Simulation summary

hybrid DFT (HSE06) run on orthorhombic Cs3TaO2S2 (Imm2), lattice fixed to that of Cs3VO2S2 finished: calculated bandgap = 4.23 eV